{"compound": "Si dangling-bond center (•Si≡N3) with its Si replaced by As near the interface between SiO2 and the underlying Si3N4", "system": "6.8 Å deep in a-Si3N4, measured from interface 1", "method": "TASK", "remark": "one site in one model; a metastable level in HSE06; the glass itself may hold the carrier; the same calculation in HSE06 missed its lab check", "(+2/+1) charge transition level above the a-Si3N4 VBM [eV]": 0.21}